{"compound": "Nb2Ni", "space_group": "I4/mcm", "method": "rVV10", "volume [Å³/atom]": 16}
{"compound": "Li2CdCl2Br2", "space_group": "Cmmm", "method": "DFT-r2SCAN", "lowest optical phonon at the zone centre (negative if imaginary) [cm⁻¹]": 58.30, "mean electronic relative permittivity": 3.253, "long-wavelength refractive index (mean over directions)": 1.804}
{"compound": "GeTe2", "space_group": "Fdd2", "method": "r²SCAN+SOC", "volume [Å³/atom]": 38}
{"compound": "NaCuSe", "space_group": "Cmcm", "system": "4 GPa", "method": "DFT-r2SCAN", "longest distance from Se to its first shell of neighbours [Å]": 2.262, "change in volume [%]": -11.37}
{"compound": "Pb4GeS3Se2", "space_group": "I4mm", "method": "PET-MAD-S 1.6 (machine-learned potential)", "volume [Å³/atom]": 27}
{"compound": "ordered Sn2Se1.5S1.5", "space_group": "P2/m", "method": "r²SCAN-L", "density of states within about 0.4 eV of the Fermi level [states/eV per atom]": 0.393}
{"compound": "Mg2Sc3Ag", "space_group": "P4/mmm", "method": "vdW-DF2", "density of states within about 0.2 eV of the Fermi level [states/eV per atom]": 1.161}
{"compound": "PdB", "space_group": "Cmcm", "method": "DFT-PBEsol", "volume [Å³/atom]": 10}
{"compound": "SrMgBiH", "space_group": "P4/nmm", "method": "DFT-PBEsol", "computed smallest direct gap [eV]": 0.761}
{"compound": "LaIrGaN", "space_group": "P4/nmm", "method": "PET-OMAD-S (machine-learned potential)", "volume [Å³/atom]": 17}
{"compound": "CdY2ScN", "space_group": "P4/mmm", "method": "r²SCAN+D3(BJ)-ATM", "density of states within about 0.2 eV of the Fermi level [states/eV per atom]": 0.589}
{"compound": "Zn4SO3", "space_group": "P-43m", "method": "PET-OMAD-S (machine-learned potential)", "volume [Å³/atom]": 13}
{"compound": "CaCu2As2", "space_group": "I4/mmm", "method": "PET-OMat-S (machine-learned potential)", "volume [Å³/atom]": 18}
{"compound": "La2AgIn3", "space_group": "P3m1", "system": "at 6 GPa", "method": "r²SCAN+SOC", "computed band gap [eV]": 0.0}
{"compound": "Fe3Ga", "space_group": "Immm", "method": "DFT-HSE06", "density of states within about 0.2 eV of the Fermi level [states/eV per atom]": 0.356, "spin polarisation near the Fermi level [%]": -36.48, "largest spin moment on one atom [μB]": 3.136, "experimental value": "Fe3Ga (Fm-3m): ordered moment = 2.18 μB (for Fe, 298 K, site D)"}
{"compound": "Sr3Sc4O9", "space_group": "R-3m", "method": "DFT (LDA)", "hole mass (harmonic mean over directions) [m_e]": 1.196}